Simulation summary

Compound & Symmetry & System & Theory & Result \\
\hline
L10 MnGa(001) & P4/mmm, #123 & slab: large & learned potential, on a structure that it relaxed and DFT didn't & machine-learning force field (MLFF) adsorption energy ΔE$_{ads}$ of N at a geometry relaxed only with the MLFF -1.16 eV; machine-learning force field (MLFF) adsorption energy ΔE$_{ads}$ of O at a geometry relaxed only with the MLFF -1.09 eV; adsorption energy of N relative to that of O from a machine-learned potential, on a structure relaxed with that potential rather than DFT -0.08 eV \\
yttrium magnesium nickel silicide YMgNi$_{2}$Si$_{2}$ & P$\bar{3}$m1, #164 & (10$\bar{1}$2) surface plane & learned potential, on a structure that it relaxed and DFT didn't & machine-learning force field (MLFF) adsorption energy ΔE$_{ads}$ of N at a geometry relaxed only with the MLFF -0.93 eV \\